YPt3Ga4 (space group P4/mmm), neutral Pt vacancy (8-fold site), 32-atom cell | DFT (PBEsol) | density of states within about 0.4 eV of the Fermi level: 0.455 states/eV per atom
MoPt9In2 intermetallic (space group P4/mmm) | OFR2 | density of states within about 0.4 eV of the Fermi level: 0.624 states/eV per atom
Sr5Ga9 intermetallic (space group R-3m), Y at the Sr position (Y_Sr) (16-fold site), 1/10 substitution | r2SCAN meta-GGA | density of states within about 0.4 eV of the Fermi level: 0.347 states/eV per atom
Lu5Ir2 intermetallic (space group C2/c) | r2SCAN+SOC | density of states within about 0.4 eV of the Fermi level: 0.779 states/eV per atom
Ta2V3Mo (space group R-3m) | DFT (PBEsol) | density of states within about 0.4 eV of the Fermi level: 0.764 states/eV per atom | shear modulus (Hill average): 81.36 GPa | Young's modulus (Hill average): 217.8 GPa | highest zone-centre vibration of the computed cell: 404.4 cm⁻¹ | energy of mixing from TaV2 and TaMo2 in the Fd-3m structure: -85.50 meV/atom | Poisson's ratio (Hill average): 0.339
niobium molybdenum silicide (Nb2MoSi2) (space group P4/mbm), Cr at the Mo position (Cr_Mo), 1/6 substitution | AM05 | density of states within about 0.4 eV of the Fermi level: 0.661 states/eV per atom | spin polarisation near the Fermi level: 1.91 % | largest spin moment on one atom: 1.836 μB
ordered Sn0.125Si0.875 (space group P21/m) | rev-vdW-DF2 | density of states within about 0.4 eV of the Fermi level: 0.130 states/eV per atom
MoN (space group P63/mmc), Zn substituting for Mo (site 1 of 2), 6.25% Zn | r2SCAN meta-GGA | density of states within about 0.4 eV of the Fermi level: 0.354 states/eV per atom
Au4LiPd2 intermetallic (space group Immm) | r2SCAN meta-GGA | density of states within about 0.4 eV of the Fermi level: 0.323 states/eV per atom | shear modulus (Hill average): 33.46 GPa | Young's modulus (Hill average): 92.84 GPa | energy of mixing from Au4Li3 and Au4Pd3 in the Immm structure: -15.67 meV/atom | Poisson's ratio (Hill average): 0.387 | longitudinal speed of sound in a polycrystal: 3.502 km/s
Au4In2Sb (space group P21/m) | DFT-LDA | density of states within about 0.4 eV of the Fermi level: 0.396 states/eV per atom
La5Ge2Te (space group Fmmm) | r2SCAN meta-GGA | density of states within about 0.4 eV of the Fermi level: 1.073 states/eV per atom
barium iron nickel phosphide (BaFeNiP2) (space group C2), neutral Ba-site vacancy (V_Ba), supercell size: 30 atoms | GAM | density of states within about 0.4 eV of the Fermi level: 0.562 states/eV per atom | net spin moment of the cell: 0.000 μB | largest spin moment on one atom: 2.283 μB
TaMo3S4Te4 (space group Pm), neutral Mo antisite on the Te site (Mo_Te) (site 2 of 4), supercell size: 24 atoms | rVV10 | density of states within about 0.4 eV of the Fermi level: 0.224 states/eV per atom
hafnium gallium nitride (Hf10Ga6N) (space group P-31m) | r2SCAN meta-GGA | density of states within about 0.4 eV of the Fermi level: 0.610 states/eV per atom
rhodium palladium telluride (RhPd3Te6) (space group R3), In at the Pd position (In_Pd) (site 2 of 3), 1/12 substitution | r2SCAN meta-GGA (remark: doubtful) | density of states within about 0.4 eV of the Fermi level: 0.482 states/eV per atom
Cu3ZnAl2 (space group Imma), neutral Al-on-Zn antisite, 24-atom cell | HSE03 | density of states within about 0.4 eV of the Fermi level: 0.166 states/eV per atom
LaPd7 intermetallic (space group Fm-3m), Ce at the La position (Ce_La), 1/4 substitution | HSE06 hybrid DFT | density of states within about 0.4 eV of the Fermi level: 0.653 states/eV per atom
La3Ir8In intermetallic (space group Cm), Ru at the Ir position (Ru_Ir) (site 2 of 4), 1/24 substitution | r2SCAN meta-GGA | density of states within about 0.4 eV of the Fermi level: 0.860 states/eV per atom
AuAg12Sn3 (space group Amm2) | HSEsol | density of states within about 0.4 eV of the Fermi level: 0.250 states/eV per atom
Ca2Mg6Y (space group P6/mmm), neutral Ca-on-Mg antisite, 27-atom cell | rVV10 | density of states within about 0.4 eV of the Fermi level: 0.873 states/eV per atom
Pd (space group Fm-3m), substitutional Li atom (Li_Pd), 1/27 substitution | HSE06 hybrid DFT | density of states within about 0.4 eV of the Fermi level: 1.214 states/eV per atom
hafnium zirconium cobalt silicide (HfZrCoSi2) (space group I-4m2) | DFT (PBEsol) (remark: doubtful: it relaxed to a cell whose proportions differ from the given one's by over 8%) | density of states within about 0.4 eV of the Fermi level: 0.810 states/eV per atom | spin polarisation near the Fermi level: 12.89 % | shear modulus (Hill average): 38.55 GPa | Young's modulus (Hill average): 106.5 GPa | largest spin moment on one atom: 0.728 μB | Poisson's ratio (Hill average): 0.381
Sr2Ir2GaSi (space group P4mm), Cu substituting for Si, 1 in 4 | r2SCAN+D3(BJ) | density of states within about 0.4 eV of the Fermi level: 0.378 states/eV per atom
Ti4NbCN4 (space group R-3m) | DFT (PBEsol) | density of states within about 0.4 eV of the Fermi level: 0.382 states/eV per atom
CrIr3 (space group Pm-3m), Pt substituting for Cr, 25% Pt | HSE06 hybrid DFT | density of states within about 0.4 eV of the Fermi level: 0.587 states/eV per atom | spin polarisation near the Fermi level: 24.41 % | net spin moment of the cell: 2.961 μB | largest spin moment on one atom: 3.003 μB
ordered Ba0.5Ca0.5N2 (space group C2), neutral Ca interstitial (Ca_i), supercell size: 24 atoms | DFT-LDA | density of states within about 0.4 eV of the Fermi level: 0.518 states/eV per atom
Ti4NbGa3 (space group I4/mcm) | DFT (PBEsol) | density of states within about 0.4 eV of the Fermi level: 1.014 states/eV per atom | spin polarisation near the Fermi level: -3.53 % | shear modulus (Hill average): 69.44 GPa | Young's modulus (Hill average): 178.4 GPa | elastic constant C11: 266.8 GPa | elastic constant C12: 85.30 GPa
palladium bismuth selenide (Pd5BiSe) (space group P4/mmm), neutral Bi-site vacancy (V_Bi), supercell size: 28 atoms | HSE06 hybrid DFT (remark: doubtful: the average over energy may be far from the value at the Fermi level itself, and can even change the other way) | density of states within about 0.4 eV of the Fermi level: 0.452 states/eV per atom
tantalum titanium vanadium carbide (Ta3Ti2VC6) (space group P-1), Hf at the Ta position (Hf_Ta) (site 2 of 2), 1/6 substitution | r2SCAN meta-GGA | density of states within about 0.4 eV of the Fermi level: 0.336 states/eV per atom
Ca8Mg2Rh intermetallic (space group C2/m) | r2SCAN+SOC | density of states within about 0.4 eV of the Fermi level: 0.871 states/eV per atom
Heusler VRu2Ga, neutral Ru antisite on the Ga site (Ru_Ga), supercell size: 32 atoms | HSEsol | density of states within about 0.4 eV of the Fermi level: 0.232 states/eV per atom
Be17Hf2 intermetallic (space group R-3m), neutral Hf-site vacancy (V_Hf), supercell size: 38 atoms | r2SCAN+SOC | density of states within about 0.4 eV of the Fermi level: 0.169 states/eV per atom